PBEsol predicts that the band of the antisymmetric Si-H stretch of SiH3 bonded to Ge (2 modes per cell) at the reacting site after the step Si2H6(g) → SiH3* + SiH3* (at two bonded surface atoms (bare Ge and bare Ge)) on otherwise H-covered Si(110) (1.3 nm² cell) (remark: the product may have lower forms) has a mean length of the stretching bonds of 1.501 Å. r²SCAN predicts that Hf on In's site next to interstitial O in InGaZnO4 in P2/m (Ga and Zn ordered in rows, charge -1, on the O site with 1 Zn at 1.98 Å and 3 In at 2.15 to 2.17 Å and the In site with 6 O at 2.15 to 2.21 Å) (remark: such values missed their lab check, which had only other elements) has an initial-state Zn 2p binding-energy shift from the perfect crystal (one atom 2.0 Å from the defect's centre) of -0.63 eV, an initial-state In 3d binding-energy shift from the perfect crystal (mean over 2 atoms 2.6 Å from the defect's centre) of -0.25 eV and an initial-state Zn 2p binding-energy shift from the perfect crystal (mean over 2 atoms 3.8 Å from the defect's centre) of -0.30 eV. r2SCAN-D4//PBE0-D3(BJ) gives the gas-phase reaction [SrF2]2 → 2 SrF2 (remark: not checked against measurements) a dissociation enthalpy at 298 K of 274.4 kJ/mol. transition-state theory on HSE06-D3(BJ)//r2SCAN+rVV10 predicts that FC6H4NH2 adsorbed on a-SiO₂ (4.1 OH/nm²) (A = 1.45 nm² per cell) (remark: not checked against measurements; one patch of a glass that a learned potential made; the slab has a lower form) has a Arrhenius activation energy of molecular desorption (250 °C) of 1.12 eV, a log10 of the rate constant of molecular desorption in s⁻¹ (150 °C) of 4.9, a log10 of the rate constant of molecular desorption in s⁻¹ (250 °C) of 7.5, a log10 of the rate constant of molecular desorption in s⁻¹ (350 °C) of 9.2 and a log10 of the rate constant of molecular desorption in s⁻¹ (450 °C) of 10.5. r2SCAN on r2SCAN+rVV10 geometries gives an I atom (bonded to Ni and Al of the surface) of reacted SiI4 (split into Si (on Al and Ni) and 4 × I (on Al and Ni)) on pristine NiAl(110) (adsorbed at an areal density of 1.08/nm²) (remark: other products may be lower) a Bader charge of I (ground state) of -0.49 e, a Bader charge of I (with the core hole, counting its charge) of -0.04 e and an adsorbate's gain of Bader electrons with the core hole (which overstates the charge transfer) of 0.70. LAK + Boltzmann transport with a constant mean free path gives ScPtGe in Pnma (r2SCAN structure, axes b < a < c) (remark: the same calculation in r2SCAN missed its lab check; so anisotropic that a polycrystal's value can lie far from the mean) an apparent carrier density from the size of the mean Hall coefficient at 295 K of 2.44 ×10²² cm⁻³ and a Hall mobility at 295 K per nm of mean free path of 1.43 cm²/(V s). r2SCAN+rVV10 predicts that Sn-doped tetragonal ZrO₂ (P42/nmc) with 12.5% of the cation sites substituted (zero stress, one Zr₂₈Sn₄O₆₄ special quasirandom structure (SQS)) has a mean Bader charge of Sn of 2.58 e, a mean Bader charge of Zr of 2.70 e and a mean Bader charge of O of -1.34 e. rev-vdW-DF2//r2SCAN+rVV10 gives dicarbonyl(cyclopentadienyl)(ethyl)ruthenium adsorbed on a full inhibitor layer of aniline (bound by aniline → C6H6N* + ½ H2; 1.9 per nm²), less one molecule per cell, on Ru (0001), bare (A = 1.57 nm² per cell) (remark: not checked against measurements) a molecular adsorption energy (negative if bound) of -2.71 eV.